Co₄NiSi₁₀ in Immm
functional: PET-OMat-S (machine-learned potential)
average volume per atom: 13 Å³/atom

Li₂SrGa₂ in I4/mmm, (001) in-plane biaxial strain of +1%
functional: SCAN
average volume per atom: 22 Å³/atom

ordered Nb₀.₅Ta₀.₅Si in P4/mmm
functional: PET-MAD-S 1.6 (machine-learned potential)
remark: without LO-TO splitting
highest Γ-point phonon frequency: 386 cm^-1

Ag₃PO₄ in P4̄3n
functional: MACE-MPA-0 (machine-learned potential)
remark: without LO-TO splitting
highest Γ-point phonon frequency: 905 cm^-1

antiperovskite Mn₃ZnC in Pm3̄m, AFM, alternating (111) planes
functional: DFT (PBEsol)
DOS within ~0.4 eV of EF: 0.951 states/eV per atom
highest spin moment of any atom: 1.639 μ_B
experiment: Mn3ZnC (cubic, Pm-3m): ordered moment 1.6 μB (for Mn, ferromagnetic cubic phase, between 233 K and 380 K)

GaAl₂B₂As₅ in Imm2, uniaxial strain ∥ [100]: -2%
functional: DFT (PBEsol)
lowest Γ-point phonon frequency excluding acoustic modes (imaginary reported as negative): 62.22 cm^-1

SbGa₂P₂As in Imm2, (100) in-plane biaxial strain of -1%
functional: DFT (PBE)
average volume per atom: 23 Å³/atom

ordered Hf₀.₅Zr₀.₅S₂ in P4̄m2, lattice fixed to that of HfVS₄
functional: DFT (PBEsol)
nearest-neighbor distance averaged over all atoms: 2.472 Å
mean Zr-site bond distance (CN = 8): 2.609 Å

TaMo₅N₆ in C2/m
functional: DFT (PBEsol)
shortest Ta–neighbor distance in the first coordination shell: 2.165 Å
first-shell Ta bond distance (max.): 2.176 Å

TaTi2NbO8 in Pmmm
functional: SCAN
net magnetic moment μ: 0.1 μ_B/atom

HfSnS₄ in Imma, (010) in-plane biaxial strain of -1.5%
functional: PBE0@PBE
theoretical minimum vertical band gap: 1.519 eV

WAs2 in I4/mmm
functional: MS2
DOS within ~0.2 eV of EF: 0.681 states/eV per atom
Fermi-surface average of vF: 5.109 10⁵ m/s

Ag₃Au₃Sn₂ in R3m
functional: DFT (PBE)
density ρ: 12.07 g/cm3
nearest-neighbor distance averaged over all atoms: 2.911 Å
cell length a: 4.815 Å
c-axis length: 23.68 Å
average distance from the Au site to the atoms in its nearest-neighbour shell: 3.101 Å

CuCNSe in R3m
functional: r2SCAN meta-GGA
remark: doubtful: it includes the strain energy of another functional's geometry
formation energy from the elements: 0.2 eV per atom

Ru₃IrO₈ in P2/m, [100]–[001] shear strain: +3%
functional: MACE-MPA-0 (machine-learned potential)
strain energy: 4.162 meV atom⁻¹
shear component of the stress tensor: 4.093 GPa

CoPt in Pm3̄m
functional: DFT (PBEsol)
net magnetic moment μ: 1.2 μ_B/atom
experiment: CoPt (L1_0, P4/mmm): saturation moment per atom 0.95 μB (sample only partially ordered, neutron diffraction)